Computed values

1. interstitial O atom in the vicinity of the a-ZrO2/a-Al2O3 interface, depth of 5.3 Å in amorphous ZrO2 from interface 1, 3 Zr neighbor(s) in charge state +2, 3 Zr neighbor(s) in charge state -2: hybrid DFT (HSE06) (remark: one site in one model; a metastable level; the glass itself may hold the carrier; the defect moves or rebonds away from this site; not converged with the cell's size; its depth differs with its charge; this method missed its lab check) transition level above valence band of amorphous ZrO2 (+2/+1) 0.93 eV, transition level below conduction band of amorphous ZrO2 (+2/+1) 4.13 eV, transition level above valence band of amorphous Al2O3 (+2/+1) 0.96 eV, transition level below conduction band of amorphous Al2O3 (+2/+1) 4.48 eV